Computed values

crystal & symmetry & system & method & remark & result \\
\hline
SiH$_{2}$Cl$_{2}$* dissociating into SiH$_{2}$Cl* and Cl* on Ru/Si-terminated RuSi (CsCl type) (110) precovered with 6.2 CO per square nanometre & - & slab area 0.97 × 10⁻¹⁴ cm² per cell & harmonic transition-state theory on optB88-vdW//rev-vdW-DF2 & the same calculation in rev-vdW-DF2 missed its lab check on clean surfaces' barriers & log10 of the forward rate constant in s⁻¹ (200 °C) 2.7; log10 of the forward rate constant in s⁻¹ (300 °C) 4.4; log10 of the forward rate constant in s⁻¹ (400 °C) 5.6; log10 of the reaction probability per collision from the gas (300 °C, if the layer doesn't block it) -4.2 \\
adsorbed SiCl$_{4}$ on ZrSi$_{2}$(021) (axes c < a < b) with Si termination & - & - & detailed balance with unit sticking on optB88-vdW//rev-vdW-DF2 & the same calculation in rev-vdW-DF2 missed its lab check on binding energies & log10 of the desorption rate constant in s⁻¹ (200 °C) 11.2; log10 of the desorption rate constant in s⁻¹ (300 °C) 11.9; log10 of the desorption rate constant in s⁻¹ (400 °C) 12.4 \\
amorphous SiO$_{2}$ with a surface OH density of 4.1 nm⁻² & - & reaction O-H* + Zr(NMe2)4 → O-Zr(NMe2)3* + HNMe2 (first ligand exchange), simulation box cross-sectional area: 1.45 nm2 & HSE06-D3(BJ)//r2SCAN+rVV10 with a ωB97M-V cluster correction & r2SCAN+rVV10 missed its lab check on barriers; a higher saddle may lie on the way; a lower path may exist; one patch of a glass that a learned potential made; other bonds change too; the saddle covers only a later part of the step; the saddle covers only part of the step & reverse barrier (from the adsorbed products) 0.21 eV \\
bare Cu$_{2}$O (111) substrate & - & surface Cu atom (bonded to O, and to N of the adsorbate; 0.4 Å below the adsorbate-free surface's top heavy atom) beside reacted SiH2(NEt2)2 (split into C8H21N2Si (on Cu and O) and H (on Cu)), areal coverage of 0.81 per square nanometer & HSE06 ΔSCF on r2SCAN+rVV10 geometries & its lab check passed, but had no case like this; another termination may be more stable; the surface is metastable, as it has a lower form; includes a rearrangement of the slab; other products may be lower; less sure for a transition metal in a compound & core-level Cu 2p3/2 binding-energy shift (relative to the substrate's own line) 0.70 eV \\
splitting of chemisorbed AlH$_{3}$Cl into adsorbed AlH$_{3}$ and a chlorine adatom on Al-terminated Ni$_{2}$Al$_{3}$(10$\bar{1}$1) & - & - & harmonic transition-state theory on RPBE//rev-vdW-DF2 & - & log10 of the forward rate constant in s⁻¹ (200 °C) 8.1; log10 of the forward rate constant in s⁻¹ (300 °C) 8.9; log10 of the forward rate constant in s⁻¹ (400 °C) 9.4; log10 of the backward rate constant in s⁻¹ (300 °C, per site at unit coverages) 7.7 \\
wurtzite GaN & P63mc & Sc on Ga's site next to a vacancy of N, charge +2, spin 1/2, about Cs symmetry, nucleus: Sc with 3 N at 2.02 to 2.05 Å, part of the defect and with the most spin & HSE06 & - & net spin on the atom (in its Voronoi cell) 0.205 electrons; net s spin on the atom (in its PAW sphere) 0.014 electrons; net p spin on the atom (in its PAW sphere) 0.020 electrons; net d spin on the atom (in its PAW sphere) 0.058 electrons \\
W(110) slab, initially bare, with N surface coverage of 7.1 atoms per square nanometre & - & reaction 1/2 N2(g) → N(surface), periodic surface cell, 0.85 nm² in area & rev-vdW-DF2//r2SCAN+rVV10 & r2SCAN+rVV10 missed its lab check & mean reaction energy (from zero up to this coverage) -1.85 eV; mean reaction energy (from 4.7 per nm² up to this coverage) -1.58 eV \\
carbon (C) & Fd$\bar{3}$m & substitutional Zn dopant (Zn$_\text{C}$), charge +1, spin 3/2, about Td symmetry, nucleus: C with 3 C at 1.50 Å and 1 Zn at 1.82 Å, with the most spin, mean of 4 alike & r2SCAN on HSE06 geometries & - & net spin on the atom (in its Voronoi cell) 0.364 electrons \\